Calculated properties

We ran GGA-PBEsol on Au/Cu(100), single adatom at a close-packed step (remark: the same calculation in r2SCAN+rVV10 missed its lab check on barriers) and found that its hop barrier on the terrace at the top of the step is 0.618 eV, its Ea for hopping along the step foot is 0.337 eV, its descent saddle-point energy for the hop mechanism, relative to the upper-edge adsorption site is 0.825 eV, its ES barrier for descent by hopping, E_saddle(step) − E_saddle(terrace) is 0.245 eV, its step-edge exchange barrier for downward transport, referenced to the adatom at the upper edge is 0.737 eV and its additional step-edge barrier for exchange descent, taken as descent saddle energy minus terrace saddle energy is 0.157 eV.